Formula & Symmetry & Case & Theory & Remark & Result \\
\hline
Ga2Pd3Ba & P6/mmm, no. 191 & neutral vacancy on the Ba sublattice, vs. pure elements, 36 atoms/cell & PET-OMat-S (machine-learned potential) & - & formation energy E_f 1.83 eV \\
Ga3PtSr & Cmcm, no. 63 & - & GGA-PBEsol & without LO-TO splitting & ω_max(Γ) 225 cm^-1 \\
AlTi2C MAX phase & - & - & vdW-DF-cx & - & density of states within about 0.4 eV of the Fermi energy 0.402 states/eV per atom \\
Pd2Ti3 & P4/mmm, no. 123 & - & r²SCAN & - & lattice constant a 2.869 Å; lattice parameter c 19.19 Å; ρ 7.491 g/cc; mean nearest-neighbor separation 2.781 Å; shortest interatomic distance 2.767 Å \\